Computed values

Formula  Symmetry  Functional  C46 [GPa]
C8H16N2O2  P21/c  r2SCAN+rVV10  1.9